- SrCa$_{2}$Ag [Cmcm, no. 63], compare: elements: PBEsol volume in PBEsol 34.96 Å³ per atom, formation energy in PBEsol -0.169 eV per atom, largest moment on an atom in PBEsol 0.00 μB
- GdAg$_{3}$Se$_{3}$ [R$\bar{3}$, no. 148]: HSE06 calculated band gap 1.62 eV